First-principles data

amorphous indium-zinc oxide (1:3 In:Zn), Zn atom (bonded to 3 O and 2 H; to 4 O without the defect; 1.70 Å from the defect) at an O vacancy holding two H (charge 0; as two H on metals; the missing O was bonded to 1 In and 3 Zn; nearest metals Zn at 1.9 Å, Zn at 2.1 Å, Zn at 2.2 Å, In at 2.3 Å and Zn at 3.0 Å) by DFT (r2SCAN) (remark: not checked against measurements; a learned potential made the glass; with the core hole its sign may differ) -> initial-state ΔBE(Zn 1s) vs. the Zn mean in the defect-free film 0.56 eV, defect-induced initial-state shift in the Zn 1s binding energy of the same atom 0.47 eV
amorphous InGaZnO4, Zn atom (bonded to 4 O; 1.74 Å from the defect) at an O vacancy (charge 0; the missing O was bonded to 2 In and 1 Zn; nearest metals Zn at 1.7 Å, In at 1.8 Å, In at 2.2 Å, Zn at 2.7 Å and Zn at 3.1 Å) by DFT (r2SCAN) (remark: not checked against measurements; a learned potential made the glass; with the core hole its sign may differ) -> initial-state ΔBE(Zn 1s) vs. the Zn mean in the defect-free film 0.42 eV, defect-induced initial-state shift in the Zn 1s binding energy of the same atom 0.66 eV
amorphous indium gallium zinc oxide with an atomic ratio of In:Ga:Zn = 1:1:2, Zn atom (bonded to 5 O; 3.86 Å from the defect) at interstitial H (charge -1; as a hydroxyl; nearest metals Zn at 2.3 Å, Zn at 2.5 Å, Zn at 2.6 Å, In at 2.9 Å and Zn at 2.9 Å) by DFT (r2SCAN) (remark: not checked against measurements; a learned potential made the glass; it may ionize in a larger cell; metals trap two of the electrons, and in HSE06 such forms are almost never as stable as charge +1; includes a lasting rearrangement of the glass; without the cell's charged background, about 0.2 eV higher per unit of positive charge; with the core hole its sign may differ) -> initial-state ΔBE(Zn 1s) vs. the Zn mean in the defect-free film -0.15 eV, defect-induced initial-state shift in the Zn 1s binding energy of the same atom -0.25 eV
amorphous indium gallium zinc oxide with an atomic ratio of In:Ga:Zn = 2:1:1, Zn atom (bonded to 4 O; 3.68 Å from the defect) at an O vacancy holding two H (charge +2; as one H on metal and a hydroxyl; the missing O was bonded to 4 In; nearest metals In at 2.0 Å, In at 2.3 Å, In at 2.4 Å, In at 2.7 Å and In at 3.6 Å) by DFT (r2SCAN) (remark: not checked against measurements; a learned potential made the glass; without the cell's charged background, about 0.2 eV higher per unit of positive charge; with the core hole its sign may differ) -> initial-state ΔBE(Zn 1s) vs. the Zn mean in the defect-free film 0.30 eV, defect-induced initial-state shift in the Zn 1s binding energy of the same atom 0.22 eV
amorphous indium gallium zinc oxide with an atomic ratio of In:Ga:Zn = 3:1:2, Zn atom (bonded to 3 O; to 4 O without the defect; 2.23 Å from the defect) at interstitial H (charge -1; as a hydroxyl; nearest metals Zn at 2.2 Å, In at 2.4 Å, In at 2.6 Å, In at 2.7 Å and Ga at 3.0 Å) by DFT (r2SCAN) (remark: not checked against measurements; a learned potential made the glass; metals trap two of the electrons, and in HSE06 such forms are almost never as stable as charge +1; without the cell's charged background, about 0.2 eV higher per unit of positive charge; with the core hole its sign may differ) -> initial-state ΔBE(Zn 1s) vs. the Zn mean in the defect-free film 0.50 eV, defect-induced initial-state shift in the Zn 1s binding energy of the same atom 0.42 eV
amorphous indium gallium zinc oxide with an atomic ratio of In:Ga:Zn = 1:3:2, Zn atom (neighbours O at 1.91, 1.92 and 2.02 Å; H at 1.87 Å; nearest metal Ga at 2.96 Å; 1.87 Å from the defect) at interstitial H (charge -1; as H on metal; nearest metals Zn at 1.9 Å, In at 1.9 Å, Ga at 2.6 Å, In at 2.8 Å and Zn at 2.8 Å) by DFT (r2SCAN) (remark: not checked against measurements; a learned potential made the glass; usually not the lowest form at this charge; includes a lasting rearrangement of the glass; without the cell's charged background, about 0.2 eV higher per unit of positive charge; with the core hole its sign may differ) -> initial-state ΔBE(Zn 1s) vs. the Zn mean in the defect-free film 0.43 eV, defect-induced initial-state shift in the Zn 1s binding energy of the same atom 0.84 eV
amorphous In-Ga-Zn oxide (In:Ga:Zn = 1:1:4), Zn atom (bonded to 5 O; 3.75 Å from the defect) at interstitial H (charge -1; as a hydroxyl; nearest metals Zn at 2.4 Å, Zn at 2.5 Å, Ga at 2.5 Å, Ga at 2.8 Å and In at 3.2 Å) by DFT (r2SCAN) (remark: not checked against measurements; a learned potential made the glass; it may ionize in a larger cell; metals trap two of the electrons, and in HSE06 such forms are almost never as stable as charge +1; includes a lasting rearrangement of the glass; without the cell's charged background, about 0.2 eV higher per unit of positive charge; with the core hole its sign may differ) -> initial-state ΔBE(Zn 1s) vs. the Zn mean in the defect-free film -0.34 eV, defect-induced initial-state shift in the Zn 1s binding energy of the same atom 0.24 eV
amorphous gallium-zinc oxide (1:5 Ga:Zn), Zn atom (bonded to 4 O; 2.86 Å from the defect) at interstitial H (charge +1; as a hydroxyl; nearest metals Ga at 2.3 Å, Zn at 2.6 Å, Ga at 2.7 Å, Zn at 2.9 Å and Zn at 3.1 Å) by DFT (r2SCAN) (remark: not checked against measurements; a learned potential made the glass; without the cell's charged background, about 0.2 eV higher per unit of positive charge; with the core hole its sign may differ) -> initial-state ΔBE(Zn 1s) vs. the Zn mean in the defect-free film -0.51 eV, defect-induced initial-state shift in the Zn 1s binding energy of the same atom 0.04 eV
amorphous indium-zinc oxide (1:1 In:Zn), Zn atom (bonded to 4 O; 3.43 Å from the defect) at an O vacancy holding one H (charge +1; as H on metal; the missing O was bonded to 4 In; nearest metals In at 2.1 Å, In at 2.1 Å, In at 2.4 Å, In at 2.5 Å and In at 3.6 Å) by DFT (r2SCAN) (remark: not checked against measurements; a learned potential made the glass; without the cell's charged background, about 0.2 eV higher per unit of positive charge; with the core hole its sign may differ) -> initial-state ΔBE(Zn 1s) vs. the Zn mean in the defect-free film -0.11 eV, defect-induced initial-state shift in the Zn 1s binding energy of the same atom -0.02 eV
amorphous Ga-Zn oxide (Ga:Zn = 1:1), Zn atom (neighbours O at 1.97, 2.01 and 2.11 Å; H at 1.66 Å; nearest metal Zn at 2.64 Å; 1.66 Å from the defect) at interstitial H (charge -1; as H on metal; nearest metals Zn at 1.7 Å, Zn at 1.9 Å, Zn at 2.3 Å, Zn at 2.8 Å and Zn at 3.0 Å) by DFT (r2SCAN) (remark: not checked against measurements; a learned potential made the glass; usually not the lowest form at this charge; includes a lasting rearrangement of the glass; without the cell's charged background, about 0.2 eV higher per unit of positive charge; with the core hole its sign may differ) -> initial-state ΔBE(Zn 1s) vs. the Zn mean in the defect-free film 0.74 eV, defect-induced initial-state shift in the Zn 1s binding energy of the same atom 0.40 eV
amorphous indium gallium zinc oxide with an atomic ratio of In:Ga:Zn = 4:2:3, Zn atom (bonded to 4 O; 3.16 Å from the defect) at an O vacancy (charge 0; the missing O was bonded to 3 In; nearest metals In at 1.6 Å, In at 2.0 Å, In at 2.2 Å, Ga at 3.0 Å and Zn at 3.2 Å) by DFT (r2SCAN) (remark: not checked against measurements; a learned potential made the glass; with the core hole its sign may differ) -> initial-state ΔBE(Zn 1s) vs. the Zn mean in the defect-free film -0.15 eV, defect-induced initial-state shift in the Zn 1s binding energy of the same atom 0.05 eV